DFT results

[r2SCAN ΔSCF on r2SCAN+rVV10 geometries] AlN(0001) with its top Al layer fully capped by NH2 and NH3 in a 3:1 ratio, surface N atom (bonded to 2 H and Al, and to Mo of the adsorbate; accepting an H bond from N, donating 2 H bonds to N; 0.2 Å above the adsorbate-free surface's top heavy atom) beside intact adsorbed MoO2Cl2, 1.00 nm⁻² coverage (remark: its lab check passed, but had no case like this; the slab has an unscreened polarization field): N 1s final-state shift vs. the substrate line = 0.30 eV
[PBE0-D3(BJ)/SMD//B3LYP-D4] Si–O bond cleavage by H2O in the PSG cluster model SiF3-OPO(OH)2 in aqueous solution, 3 additional explicit water molecules, pure water, associative mechanism (remark: this method missed its lab check): ΔG of the product complex vs. separated reactants (25 °C) = -41.3 kJ/mol
[PBEsol] manganese-doped HfO2 in the polar Pca2_1 phase, Mn on 6.25% of cation sites with compensating V_O on 3.12% of O sites, no applied stress, Hf30Mn2O62 quasirandom supercell (one configuration), homogeneous reversal via polar-spacer layer interchange (remark: the same calculation in r2SCAN+rVV10 missed its lab check; real films switch at far lower fields): ideal coercive field from the steepest point of the switching energy profile, forward = 14.0 MV/cm, ideal coercive field from the steepest point of the switching energy profile, backward = 8.9 MV/cm
[r2SCAN+rVV10] GeCl4 precursor or reactant on a fluorinated α-Al2O3(0001) surface with 15.3 bridging fluorine atoms per nm², intact molecule, surface coverage 0.73 nm^-2: distortion energy of the surface on adsorption = 0.00 eV, adsorbate deformation energy = 0.00 eV, E_int between the deformed adsorbate and surface = -0.34 eV, change in nonlocal dispersion energy on adsorption = -0.27 eV, ΔE_ZPE on adsorption = 0.01 eV, highest harmonic wavenumber of the adsorbate = 450 1/cm
[rev-vdW-DF2] elementary step *ZnCl + *H → *Zn + *HCl over Co(0001) (remark: this method missed its lab check; probably too high; only an estimate, as no saddle converged): barrier height from the separately adsorbed reactants = 1.72 eV
[HSE06] InP (indium phosphide), P vacancy, net charge +1 e (remark: a lower structure may have been missed; this charge state may not be the stable one): distance from the vacancy site to its 2 nearest In neighbors = 2.18 angstrom, distance of the 3rd through 4th nearest indium atoms from the vacant lattice site = 2.96 angstrom
[PBE0-D3(BJ)//ωB97X-D3(BJ)] reaction Ir(CO)(NH3)(g) + e⁻ → Ir(CO)⁻(g) + NH3⁺(g) + e⁻ (remark: not checked against measurements; includes a large, rough spin-orbit shift): thermodynamic energy threshold E_thr at 0 K = 10.63 eV
[PBEsol on HSE06 geometries] SiO2/Si(001) stack (structure 3), regular Si-Si bond with added H (charge +1; 1.1 Å into the Si from the interface; nearest its centre are Si at 0.8 Å, H at 1.4 Å and Si at 1.8 Å) in a stack (remark: atoms' shifts narrowly missed their lab check; one small model of the interface; the named bond stays whole, and another breaks): defect-induced initial-state Si 2p CLS of a single atom at 5.2 Å from the centre of the defect = 0.21 eV
[PBE0-D3(BJ)//ωB97X-D3(BJ)] the gas-phase ion-pair formation e⁻ + ZrCl2(OH) → ZrCl2⁺ + OH⁻ + e⁻ (remark: not checked against measurements): thermodynamic energy threshold E_thr at 0 K = 11.19 eV
[B2GP-PLYP-D3(BJ)//ωB97X-D3(BJ)] gas-phase ion-pair formation e⁻ + NHiPr → iPr⁺ + NH⁻ + e⁻, parent molecule: isopropylaminyl radical (remark: not checked against measurements): thermodynamic energy threshold E_thr at 0 K = 10.31 eV
[r2SCAN-D4/SMD//B3LYP-D4 with 12 explicit outer waters] complexation of aqueous [Hf(OH)4(H2O)2] by H2O2 to form [Hf(HO2)(OH)3(H2O)2] with loss of H2O, ligand, in any protonation state: peroxide (remark: not checked against measurements, and ωB97M-V/SMD's mean absolute error on binding constants is 1.8 log units): decimal logarithm of the equilibrium constant K at 25 °C = 5.4
[rev-vdW-DF2] 3-atom ruthenium cluster adsorbed on the (2×1)-reconstructed Si(100) surface passivated by one OH and one H per dimer, with all OH aligned on one side of the row, putative ground state, reactive adsorption included (remark: the same calculation in r2SCAN+rVV10 missed its lab check; an atom lies within the surface; it reacts with the surface, and a lower structure may well be missing): binding energy per atom relative to isolated adatoms (positive = bound) = 0.45 eV, excess energy per atom relative to the bulk metal = 1.27 eV, binding energy per atom relative to free atoms (positive = bound) = 5.89 eV
[transition-state theory on rev-vdW-DF2//r2SCAN+rVV10] amorphous HfO2 with 6.7 OH per nm², bis(cyclopentadienyl)dimethylhafnium adsorbed on a full inhibitor layer of acetylacetone (enol) (bound by Hacac + OH* → C5H7O2* + H2O; 3.3 per nm²), less one molecule per cell,, 1.19 nm² cell, gas at 10 Pa (remark: not checked against measurements; one patch of a glass that a learned potential made; with estimated vibrations): log₁₀ of the equilibrium fractional surface coverage of the undissociated molecule at 250 °C, reactions excluded = -9.6
[PBEsol ΔSCF on r2SCAN+rVV10 geometries] amorphous InGaZnO4 surface with OH at an areal density of 6.9 nm⁻², surface O atom (bonded to Ga, and to Hf of the adsorbate; 0.3 Å below the adsorbate-free surface's top heavy atom) beside the adsorbed product of the step O-H* + Hf(NMe2)4 → O-Hf(NMe2)3* + HNMe2, 0.86 nm⁻² coverage (remark: its lab check passed, but had no case like this; one small patch, and a learned potential made the glass; the surface is metastable, as it has a lower form; the product may have lower forms): O 1s XPS binding energy referred to the vacuum level of the surface before adsorption and calibrated to a single measured peak = 534.94 eV, O 1s CLS relative to the substrate component = 0.30 eV
[transition-state theory on optB88-vdW//r2SCAN+rVV10] Cu2O(100) model of the Cu native oxide, with 5.6 bridging OH sites per nm², reaction O-H* + MoO2Br2 → O-MoO2Br* + HBr, 1.43 nm² surface unit cell, gas-phase pressure of 10 Pa (remark: not checked against measurements): E_a for desorption of the gaseous product (Arrhenius, 250 °C) = 0.38 eV, lg(k_des/s⁻¹) for gaseous product desorption, T = 250 °C = 11.3
[rev-vdW-DF2] HCOOH adsorbed on Ru(10-15) precovered with 0.6 cymene per nm², 1.69 nm² cell, cymene: p-cymene (remark: an adsorbed state may be short-lived; the search may have missed a lower arrangement of the layer): net atoms-in-molecules (AIM) charge of the adsorbate = -0.51 e, change in work function due to adsorption = 0.01 eV, highest harmonic vibrational frequency of the adsorbate = 3545 1/cm
[r2SCAN-D4/SMD//B3LYP-D4 with no outer waters] ligand exchange between [AsO2(HO2)(OH)]⁻ and H2O2 yielding [AsO2(HO2)2]⁻ and H2O in aqueous solution, ligand, in any protonation state: peroxide (remark: not checked against measurements, and ωB97M-V/SMD's mean absolute error on binding constants is 8.1 log units): decimal logarithm of the equilibrium constant K at 25 °C = -2.4
[ωB97M-V/SMD//B3LYP-D4] Si etch reaction in which HO2⁻(aq) cleaves the Si-Si bond of the model cluster Si(SiH3)2(OH)-SiH3 and retains its own O-O bond, extra explicit waters: 3, etchant: 1 M, mechanism: associative (remark: this method missed its lab check): gas-phase electronic energy component of the Gibbs free energy of activation at 25 °C = 32.8 kJ/mol, continuum solvation contribution to the Gibbs energy of activation at 25 °C = 10.3 kJ/mol, zero-point energy contribution to the Gibbs free energy of activation at 25 °C = -3.3 kJ/mol, thermal enthalpy correction to ΔG‡ (excluding ZPE) at 25 °C = -3.0 kJ/mol, activation entropy term −TΔS‡ at 25 °C = 8.6 kJ/mol
[DD-r2SCAN] beta-Si3N4 (space group P63/m), P on Si's site, net spin 0 μB at charge -1 and 1 μB at charge -2 (remark: it has rearranged away from the named sites; one charge is never the lowest (negative U)): ΔQ (-1/-2) = 2.93 amu^½ Å, max. atomic displacement, -1/-2 = 0.44 angstrom
[transition-state theory on rev-vdW-DF2//r2SCAN+rVV10] otherwise H-covered Ge(001)-2×1, reaction C2H4(g) → C2H4* (addition to dangling bonds; one C atom bonds to each site) at the two atoms of one dimer (bare Ge and bare Ge), 2.56 nm² cell (remark: r2SCAN+rVV10 missed its lab check on barriers): base-10 logarithm of the per-site rate (s⁻¹, per free site) of barrier crossing from the gas at 1 Torr and 300 °C = 3.6, base-10 logarithm of the per-site rate (s⁻¹, per free site) of barrier crossing from the gas at 1 Torr and 400 °C = 3.3, base-10 logarithm of the per-site rate (s⁻¹, per free site) of barrier crossing from the gas at 1 Torr and 500 °C = 3.2, log10 of the rate coefficient in s⁻¹ for crossing the barrier out of the adsorbed state at 300 °C = 9.8, log10 of the rate coefficient in s⁻¹ for crossing the barrier out of the adsorbed state at 400 °C = 10.1, log10 of the rate coefficient in s⁻¹ for crossing the barrier out of the adsorbed state at 500 °C = 10.4
[r²SCAN] a-Ga2O3, O atom (neighbours Ga at 1.85 Å (which has 4 O), Ga at 1.86 Å (4 O), Ga at 1.99 Å (4 O); 3.24 Å from the defect) at an O vacancy holding two H (charge +1; as one H on metal and a hydroxyl; the missing O was bonded to 3 Ga; nearest metals Ga at 1.9 Å, Ga at 1.9 Å, Ga at 2.5 Å, Ga at 3.3 Å and Ga at 3.5 Å) (remark: a learned potential made the glass; this form is never the stable one in HSE06): integrated s spin density within the atom's PAW sphere = 0.016 electrons, on-site p spin magnetisation within the PAW radius = 0.059 electrons
[ωB97X-D3(BJ)] gaseous WBr6, name: tungsten hexabromide: zero-point energy correction = 0.142 eV, lowest harmonic frequency = 36 1/cm, ω_max (harmonic) = 269 1/cm
[HSE06] tetragonal SrTiO3, (H_i–V_Sr) defect complex, q = 0, S = 1/2, approximately C1 symmetry (remark: this charge is never the stable one; some of the distortion may be the host's own): net spin magnetization summed over all H sites = 0.00 electrons, net spin magnetization summed over all O sites = 1.07 electrons, net spin magnetization summed over all Sr sites = -0.01 electrons, net spin magnetization summed over all Ti sites = -0.07 electrons
[r²SCAN] GaN (wurtzite), Dy content 4.17% of cation sites, fully relaxed Ga46Dy2N48 supercell, one special quasi-random structure (remark: not checked against measurements): static k value perpendicular to the c-axis at fixed strain = 9.89, ε_33^S (static) = 11.01
[r²SCAN] S at the Rh(111)/3C-SiC(111) coincidence interface with Si-terminated SiC, substituting on the most open Rh site, one solute atom per 0.75 nm², matched at 4:3 surface cells, rotated by 30°, SiC strained by 0.7% and 0.7% (remark: not checked against measurements; an idealized interface, with no sites tried inside the SiC): E_seg relative to a substitutional site in bulk Rh (negative if bound) = -0.53 eV
[LDA] ZB AlN containing 16.7% calcium and 8.33% tantalum (cation basis), fully relaxed Al36Ca8Ta4N48 supercell, one special quasi-random structure (remark: not checked against measurements): ΔE vs. wurtzite (B4) = 113.1 meV per formula unit
[r2SCAN + T-matrix and Boltzmann transport] zinc-blende BP (space group F-43m, no. 216), Cr_B, 1×10^20 uncharged defects per cm³, each with 3 unpaired electrons (remark: this method missed its lab check; leaves out scattering by the defect's spin or reorientation; rough, as its electronic state depends on the k-points): lattice thermal conductivity reduction at 300 K = 80 %, thermal resistivity increment ΔW (300 K) = 8.7 m K/kW
[r²SCAN] Zn and Hf co-doped wurtzite GaN (16.7% and 16.7% of cation sites, respectively), (0001) film, +2% epitaxial strain, one Ga32Zn8Hf8N48 SQS supercell, single-domain state (remark: not checked against measurements): piezoelectric stress coefficient e33 = 2.10 C/m2, piezoelectric stress coefficient e31 = -0.29 C/m2, piezoelectric stress coefficient e15 = -0.14 C/m2, piezoelectric stress constant e31,f of a clamped thin film = -1.22 C/m2
[optB88-vdW on rev-vdW-DF2 geometries] pristine (111) facet of Cu, ordered monolayer of the carboxylic acid C11H5F17O2 (R-COOH → RCOO* + ½ H2, R = 1H,1H,2H,2H-perfluorodecyl) (remark: this kind of calculation missed its lab check): coverage Γ of lowest E per molecule (tested at 2.6, 3.04 and 3.64) = 3.64 molecules/nm²
[ωB97X-D3(BJ)] gaseous TeO2Br2⁺, doublet, cation of: dibromodioxotellurium: zero-point energy correction = 0.179 eV, lowest harmonic frequency = 46 1/cm, ω_max (harmonic) = 943 1/cm
[optB86b-vdW] antiparallel bilayer of SnSe2 on ZrSe2 in AbC CbA stacking, sites labeled bottom to top, uppercase for anions and lowercase for cations, strained to the same lattice parameter (remark: not checked against measurements; sensitive to the choice of valence shells): relative energy ΔE (reference: AbC AcB stacking) = 82.87 meV per unit cell, vdW gap d_vdW (atomic plane to atomic plane) = 3.620 angstrom
[PBEsol on rescaled r2SCAN geometries] hexagonal WC (tungsten carbide) (space group P-6m2, no. 187), free-standing (10-10) nanofilm (thickness 1.77 nm), 14 atomic layers thick, inequivalent surfaces, C termination on top (remark: not checked against measurements): energy ΔE above the bulk crystalline phase (T = 0 K) = 0.293 eV/atom, excess energy per unit nominal surface area at 0 K = 4.01 J/m^2